Within DFT-r2SCAN, zinc-blende GeC (F-43m) is found to have a hole mass (harmonic mean over directions) of 0.327 m_e.